Cd1 F6 Mg2 (Pbcn, orthorhombic)
functional: r2SCAN+rVV10
cell volume per atom: 11.6 Å³/atom